Calculated properties

## LaPdSi3 (I4mm)
r2SCAN results
bulk modulus: 112 GPa

## ScZrAu2Ga2 (P-6m2)
r2SCAN results
nearest neighbours (Au–Ga): 2.56 Å
nearest neighbours (Zr–Ga): 2.89 Å
nearest neighbours (Sc–Au): 2.93 Å

## ordered CaAu2In0.5Al1.5 (P-4m2)
r2SCAN results
remark: metallic, and in good metals electrons carry most of the heat
bulk over shear modulus: 3.48
longitudinal sound speed: 3.74 km/s
transverse sound speed: 1.71 km/s
mean sound speed: 1.92 km/s
Debye temperature: 207 K
minimum lattice thermal conductivity: 0.52 W/(m K)

## C18H10F8 (P-1)
r2SCAN+rVV10 results
hole mass (at 15° from the normal to the bc plane): 1.2 m_e
hole mass (at 7° from [1−1−1]): 6.2 m_e

## CoSO4 (F-43m)
r2SCAN+U results
electron density of states mass: 8.2 m_e
effective density of conduction states at 300 K: 5.9e+20 per cm³
distance to the next conduction band of its spin: 0.00 eV
hole mass: 3.2 m_e
hole density of states mass: 3.6 m_e
effective density of valence states at 300 K: 1.7e+20 per cm³

## RbMn4S8 (R-3m)
r2SCAN results
volume: 25 Å³/atom

## C12H8Ag2N4 (C2/c)
r2SCAN+rVV10 results
formation energy: 0.1 eV/atom

## HfSbAs (P4/nmm)
r2SCAN results
mean Bader basin volume (Hf): 14.5 Å³
mean Bader basin volume (Sb): 28.4 Å³
mean Bader basin volume (As): 20.6 Å³

## Cr2P3TeO12 (Cc)
HSE06 results
calculated band gap: 2.0 eV

## NaRaRhF6 (P312)
r2SCAN results
formation energy: -2.9 eV/atom

## Ta3VMoSe10 (R3m)
r2SCAN+rVV10 results
remark: metallic, and in good metals electrons carry most of the heat
bulk over shear modulus: 1.62
longitudinal sound speed: 3.34 km/s
transverse sound speed: 1.94 km/s
mean sound speed: 2.16 km/s
Debye temperature: 231 K
minimum lattice thermal conductivity: 0.52 W/(m K)

## C16H12O5S (P-1)
r2SCAN+rVV10 shifted to the HSE06 gap results
refractive index at 589 nm (at 6° from a): 1.72
refractive index at 589 nm (at 20° from b): 1.79
refractive index at 589 nm (at 23° from c): 2.05

## Cu(SO2)2(PF6)2 (Fdd2)
r2SCAN results
energy above hull: 34 meV/atom
cohesive energy: 3.98 eV/atom
density: 2.84 g/cm³

## AgBiTe2 (R-3m)
HSE06 results
calculated band gap: 0.3 eV
measured: AgBiTe2 (rocksalt (B1), Fm-3m): band gap = 0.3 eV

## Mg3Ga4Al2 (C2/m)
r2SCAN results
mean Bader basin volume (Mg): 7.8 Å³
mean Bader basin volume (Ga): 31.4 Å³
mean Bader basin volume (Al): 12.7 Å³

## TiMoCo6 (Pmm2)
r2SCAN results
formation energy: 0.0 eV/atom